DFT results

| Crystal | Space group | Case | Theory | Remark | Result |
|---|---|---|---|---|---|
| ferroelectric orthorhombic HfO2 | - | vacancy–vacancy complex (V_O–V_O), charge +1, spin 1/2, on the O site with 3 Hf at a mean 2.10 Å and the O site with 4 Hf at a mean 2.18 Å, about C1 symmetry, nucleus: Hf with 5 O at 2.03 to 2.22 Å, 3.85 Å from the atom with the most spin | r²SCAN on HSE06 geometries | hardly checked against measurements for such a metal; the electron may be partly the host's own; the orbital term is left out, and may be large; the isotropic part lacks core polarization | A_iso(¹⁷⁷Hf) 26.2 MHz; ¹⁷⁷Hf anisotropic hyperfine parameter b (A∥ = a + 2b) 7.35 MHz |
| amorphous SiO2 with 4.1 OH per nm² | - | reaction O-H* + AlMe3 → O-AlMe2* + CH4 (AlMe3 = trimethylaluminium) at a full inhibitor layer of (dimethylamino)trimethylsilane (bound by SiMe3(NMe2) + H* → SiC3H9* + C2H7N; 2.8 per nm²), less one molecule per cell,, 1.45 nm² cell | r²SCAN+rVV10 | one patch of a glass that a learned potential made; the slab has a lower form | Bader charge of the reacting H atom at the transition state 0.56 e; Bader charge of the reacting Al atom at the transition state 2.42 e; Bader charge of the reacting C atom at the transition state -0.67 e |
| β-Si3N4 | #176 | substitutional Y on the Si site, charge +1, spin 1, about Cs symmetry, nucleus: N with 3 Si at 1.74 to 1.78 Å, 2.78 Å from the atom with the most spin, mean of 2 alike | HSE06 | - | PAW-sphere p spin population of the atom 0.078 electrons |
| InGaZnO4 | P2/m | P on O's site, with its cations ordered, in its lowest form at each charge | HSE06 | not checked against measurements | trace of the relaxation volume tensor for q = +1, E_F at the VBM 20.3 Å3; relaxation volume (charge state +1, electron reservoir at the CBM) 24.0 Å3; formation energy shift per percent of tensile biaxial (001) strain, q = +1, at E_F = E_V 20 meV/%; linear coefficient of E_f(ε) for uniaxial stress in the [100] direction, ε > 0 in tension, charge state +1, ε_F at the VBM 2 meV/% |
| rock salt Ga0.75Sc0.25N with compensating vacancies on 2.08% of the cation sites and compensating vacancies on 2.08% of the N sites | - | fully relaxed Ga35Sc12N47 supercell, one special quasi-random structure | r²SCAN+rVV10 | - | unit-cell edge length a 4.297 Å |
| AlCl3 adsorbed on bare Si(100), with buckled dimers (p(2×2)) | - | coverage 0.85 per nm², intact | rev-vdW-DF2//r²SCAN+rVV10 | the same calculation in r2SCAN+rVV10 missed its lab check; counts from the monomer, though the vapour can be largely dimers | E_ad (negative values indicate attraction to the surface) -2.06 eV |
| CH3C(CH2)(CH3)N on W(110) | - | - | rev-vdW-DF2 | - | net charge of the adsorbed species by Bader analysis -1.33 e; adsorption-induced work function shift Δφ for a surface area of 1.14 nm² per adsorbate -0.64 eV; harmonic ν_max of the adsorbate 3015 cm-1 |
| gaseous Co(O2CH)2⁺ | - | triplet, cation of: bis(formato)cobalt | r²SCAN-D4//ωB97X-D3(BJ) | - | E_el(quintet) − E_el(triplet) 0.58 eV |